[HSE] bismuth dioxide (P-1, triclinic), Sc-for-Bi substitution (6-fold site), sublattice concentration 1/12 (remark: doubtful: this method may have relaxed the cell to another structure than the given one): substitutional energy = -3.1 eV
[GGA-PBEsol] (110)-oriented Fr2ScInCl6 surface (Fm-3m, cubic), film 15.4 angstroms in thickness: VBM depth below vacuum = 5.8 eV
[HSE] Co2Ge3 (C2/c, monoclinic): electronic density of states near the Fermi level (within about 0.2 eV) = 0.225 states/eV per atom
[r²SCAN] ZnCr2SnO6 (R3, rhombohedral), F-for-O substitution (site 2 of 2), sublattice concentration 1/24: unit-cell edge length a = 5.165 Å, unit-cell edge length c = 13.80 Å, ⟨dNN⟩ (dopant site, 4-fold coordination) = 2.168 Å, relative change in mean atomic volume = 1.398 %
[HSE] MnPt3Cu (Cmcm, orthorhombic) (remark: not the ground state): electronic density of states near the Fermi level (within about 0.2 eV) = 0.361 states/eV per atom, near-EF spin polarization = -10.92 %, maximum site-projected spin moment = 4.322 Bohr magnetons
[HSE] Pd5CuAs (P4/mmm, tetragonal), Al-for-As substitution, sublattice concentration 1/4: substitutional energy = -0.4 eV
[r²SCAN+SOC] Ge2Si3C5 (P1, triclinic), In-for-Ge substitution (next to 1 C), sublattice concentration 1/8: electronic density of states near the Fermi level (within about 0.4 eV) = 0.090 states/eV per atom
[PET-MAD-S 1.6 (machine-learned potential)] SrCa2Ga2 (P4/mbm, tetragonal), neutral Sr vacancy, relative to the pure elements, supercell of 30 atoms: energy of formation = 1.3 eV